Calculated properties

Formula; Symmetry; Case; Theory; Surface energy [J/m²]
Co3NiB2; Pma2; (011) surface; r2SCAN meta-GGA; 2.83